Task: estimate the PBE0-D3(BJ) on r²SCAN+rVV10 geometries result for the reaction B-O + H2 → B-H + H-O of one molecule with one B-O bond in BPSG oxide with atomic ratios B/Si = 3/14 and P/Si = 2/14 (simulation cell Si28B6P4O75) (at one 1.36 Å bond picked for a low product, with the attacked B bonded to 3 O, and the leaving O to 1 B and 1 Si at an angle of 149° to the bond) (remark: not checked against measurements; the glass is a bond-switching model).
Answer: reactant complex energy with respect to the isolated molecule and the empty glass -0.11 eV

Q: What does r²SCAN+rVV10//rev-vdW-DF2 give for SiH2F(ads) → SiH2(ads) + F(ads) on Ti5Si3(0001) with mixed Si/Ti termination (remark: the same calculation in rev-vdW-DF2 missed its lab check; run without spin, with rev-vdW-DF2's change with spin added; the program warned about an electronic state; the barrier may be too low, as DFT didn't follow the whole path)?
A: The transition-state energy relative to the adsorbed reactant is 0.50 eV.

Task: estimate the G0W0 from r²SCAN + r²SCAN relaxation energies result for an As dopant on an O site (As_O) in disilicon dinitride oxide [Cmc21] (remark: the host's gap may be too narrow; not converged with the cell's size; not checked against measurements).
Answer: (0/+1) charge transition level above the VBM 1.94 eV and (−1/0) charge transition level above the VBM 3.89 eV

Task: estimate the ωB97M-V//ωB97X-D3(BJ) result for the dissociative (e,2e) reaction of gas-phase WCl2Br3 leading to neutral WClBr3 and the Cl⁺ ion (remark: not checked against measurements).
Answer: Eth (thermochemical, 0 K) 15.55 eV

Q: What does ωB97M-V/SMD//B3LYP-D4 with no outer waters give for the aqueous conversion of [VO(C6H5O2)(OH)2] (tetrahedral, singlet, ligand bound by 1 phenolic O, protonated at phenolic O) to [VO(C6H4O2)(OH)(H2O)2] (octahedral, singlet, ligand bound by 2 phenolic O) (balanced by liquid water; ligand, in any protonation state: catecholate) (remark: not checked against measurements)?
A: The standard-state Gibbs free energy change (25 °C) is 25.6 kJ mol⁻¹.

Q: What does r²SCAN+rVV10//rev-vdW-DF2 give for the reaction SiCl* → Cl* + Si* on Si-terminated HfSi(210) (axes b < c < a) (remark: not checked against measurements)?
A: The reaction energy with each species adsorbed separately is -0.58 eV.

Task: estimate the B2GP-PLYP-D3(BJ)//ωB97X-D3(BJ) result for the gas-phase dissociative electron attachment e⁻ + WCl5(SMe) → WCl4(SMe)⁻ + Cl (remark: not checked against measurements).
Answer: Eth (thermochemical, 0 K) -0.83 eV

Task: estimate the ωB97M-V//ωB97X-D3(BJ) result for gaseous Ir(MeCp) (name: (methylcyclopentadienyl)iridium).
Answer: spin multiplicity of the lowest electronic state 3

Q: What does r²SCAN+rVV10 give for the reaction O-[C4H12NSi]* + Hf(NMe2)4 → O-Hf(NMe2)3* + [C4H12NSi]NMe2 (Hf(NMe2)4 = tetrakis(dimethylamido)hafnium) at a full inhibitor layer of bis(dimethylamino)dimethylsilane (bound by SiMe2(NMe2)2 + H* → SiC4H12N* + C2H7N; 2.1 per nm²), less one molecule per cell, on amorphous SiO2 with 4.1 OH per nm² (1.45 nm² cell) (remark: not checked against measurements; one patch of a glass that a learned potential made; the reference layer relaxed to a lower form; the slab has a lower form)?
A: The ETS − E(separated reactants) is 0.68 eV, the barrier height measured from the adsorbed state is 1.44 eV, the E(adsorbed products) − E(separated reactants) is -0.87 eV and the E(separated products) − E(separated reactants) is -0.36 eV.

Q: What does rev-vdW-DF2 give for 1,3-CHD/W(110) (chd: 1,3-cyclohexadiene) (remark: this method missed its lab check)?
A: The adsorption energy (negative values indicate binding) is -2.73 eV and the formation energy relative to CH4(g) and H2(g) is 3.82 eV.

Q: What does ωB97X-D3(BJ) give for gaseous CH3SiH2SiCl(CH3)CH3?
A: The electric dipole moment is 1.83 D.

Q: What does CCSD(T)//ωB97X-D3(BJ) give for gas-phase negative ion formation via e⁻ + HfH2F → HfH2⁻ + F (remark: not checked against measurements; a structure keeps a stray imaginary mode)?
A: The Eth (thermochemical, 0 K) is 6.38 eV.

Q: What does DFT (r2SCAN) give for Sc-doped wurtzite AlN with Sc on 16.7% of cation sites ((0001) film at 0% biaxial strain, one quasi-random Al40Sc8N48 cell) (remark: not checked against measurements)?
A: The ε⊥(0) relative to c at fixed strain is 8.64 and the εzz (static, z ∥ c) at constant strain is 10.94.

Task: estimate the B3LYP-D4/C-PCM with 12 explicit outer waters result for [Pt(NH3)4]²⁺ in aqueous solution (square planar, singlet).
Answer: average bond distance between platinum and ammine nitrogen 2.071 angstrom, number of solute–outer water hydrogen bonds with the solute as donor 8 and number of solute–outer water hydrogen bonds with the solute as acceptor 0.00

Q: What does r²SCAN + SOC give for MnP-type palladium monosilicide [Pnma] (r2SCAN structure, axes b < a < c)?
A: The ρ₀λ product along a (constant mean free path approximation) is 10.9 ×10⁻¹⁶ Ω m², the resistivity–mean free path product for transport along b, constant-λ approximation is 15.5 ×10⁻¹⁶ Ω m², the ρ₀λ product along c (constant mean free path approximation) is 16.5 ×10⁻¹⁶ Ω m² and the resistivity × mean free path (constant MFP, based on direction-averaged conductivity) is 13.8 ×10⁻¹⁶ Ω m².

Q: What does transition-state theory with Eckart tunneling on ωB97M-V//ωB97X-D3(BJ) give for the gas-phase protolysis Cu(acac)2 + HCl → Cu(acac)Cl + Hacac (Hacac: acetylacetone (enol), acac: acetylacetonate) (remark: this method missed its lab check on rates)?
A: The log₁₀ reaction probability per collision (100 °C, high-pressure limit) is -7.0, the log₁₀ reaction probability per collision (200 °C, high-pressure limit) is -6.3, the log₁₀ reaction probability per collision (300 °C, high-pressure limit) is -5.8 and the log₁₀ reaction probability per collision (400 °C, high-pressure limit) is -5.5.